Task: estimate the HSE06 (our DFT code, on a learned potential's structure, coarse mesh) result for the Mo Σ13(510) GB with substitutional C at the small-volume site.
Answer: energy of segregation per defect -1.57 eV and specific grain-boundary energy 1.17 J m⁻²

Task: estimate the r2SCAN (VASP, relaxed, repeats: 1x2x1) result for an elementary silicon diffusion step along the O–Si⁴⁺–O linkage in model A of the Si(110)–SiO2 boundary with -0.1% applied strain (around site 8, Si–O–Si = 129° and 153°).
Answer: formation energy with the atom's chemical potential taken in crystalline Si 3.71 eV

Task: estimate the PET-MAD (a learned potential, grain ang: 18, relaxed ang: 13) result for a (10-13) grain boundary in Ru with S in hole 1.
Answer: energy of segregation per defect -0.28 eV and excess volume V_ex 0.467 Å

Task: estimate the r2SCAN (VASP, on a learned potential's structure, coarse mesh) result for a Σ9(221) copper bicrystal with carbon occupying grain-boundary interstice 3.
Answer: energy of segregation per defect -0.32 eV

Q: What does r2SCAN give for the copper sigma-11 (113) grain boundary?
A: The specific grain-boundary energy is 0.357 J m⁻², the excess volume V_ex is 0.152 Å and the specific resistance is 0.061 fΩ m².

Q: What does r2SCAN (VASP, relaxed, k points: 4) give for the Ga_Si defect coordinated to 1 Ge and 3 Si at site 1 in plane 2 of Si0.5Ge0.5/a-Ti0.62(Si,Ge)0.38 junction sample 3?
A: The segregation energy E_seg from the bulk is -0.32 eV, the change in electron Schottky barrier height is 0.093 eV and the dopant-induced volume change is 0.806 Å3.

Task: estimate the r2SCAN result for a Σ19(331) grain boundary in Cu with substitutional S at the tight site.
Answer: energy of segregation per defect -0.615 eV, specific grain-boundary energy 0.208 J m⁻², excess volume V_ex 1.23 Å and specific resistance 0.914 fΩ m²

Task: estimate the r2SCAN (VASP, on a learned potential's structure, cutoff ev: 450, mesh ang: 32, semicore: True) result for a (10-14) grain boundary in Ru with C in hole 1.
Answer: energy of segregation per defect -1.63 eV

Q: What does r2SCAN (our DFT code, on a learned potential's structure, coarse mesh) give for a Σ9(114) tungsten bicrystal with oxygen occupying grain-boundary interstice 1?
A: The energy of segregation per defect is -2.23 eV and the specific grain-boundary energy is 0.96 J m⁻².

Task: estimate the MP2 (PySCF, basis: jun-cc-pV(Q+d)Z) result for the insertion of AlH into the H3Si–OH bond.
Answer: overall reaction energy -176.94 kJ mol⁻¹

Q: What does HSE06 (our DFT code, free layers: 2, k points: 12, layers: 4) give for oxygen on a monolayer of Os on Ag(111) at -3% strain?
A: The adsorption energy of atomic oxygen at 1/4 monolayer coverage is -3.58 eV and the work function shift at 1/4 ML coverage is -0.38 eV.

Q: What does HSE06 give for the arsenic jump along O–Si(IV)–S, with sulfur replacing oxygen, at the interface between Si(110) and SiO2 at a strain of -5.0% (site 20 of model E, Si–O–Si angles of 148° and 132°)?
A: The formation energy with the atom's chemical potential taken in crystalline Si is 4.53 eV and the final-state energy relative to the initial state of the hop is -1.07 eV.

Q: What does HSE06 (our DFT code, unrelaxed, k points: 2) give for the phosphorus dopant replacing silicon at film site 1, next to 1 Co and 4 Si atoms, in sample 2 of an amorphous Co0.50Si0.50 contact to silicon?
A: The segregation energy E_seg from the bulk is -0.82 eV and the change in electron Schottky barrier height is -0.370 eV.

Task: estimate the r2SCAN (our DFT code, free layers: 2, k points: 12, layers: 4) result for an O adlayer on a monolayer Cu film on the Rh(111) substrate.
Answer: adsorption energy of atomic oxygen at 1/4 monolayer coverage -2.21 eV and oxygen adsorption energy for the coverage step from 1/4 to 1/2 ML -1.10 eV

Q: What does BEEF-vdW (VASP, free layers: 2, k points: 12, layers: 4) give for O2 on Ta(110), with oxygen at 3/4 ML?
A: The O2 dissociation activation energy E_a is 0.00 eV, the O2 dissociative adsorption energy E_ads is -7.31 eV and the work function of the surface before the arrival of O2 is 5.60 eV.

Q: What does HSE06 give for Se hopping along Si⁴⁺-O-Al(for Si⁴⁺) in amorphous SiO2, model B (across 2: Si-O-Si 117°) at -2.1% strain with charge -1?
A: The final-state energy relative to the initial state of the hop is 0.01 eV.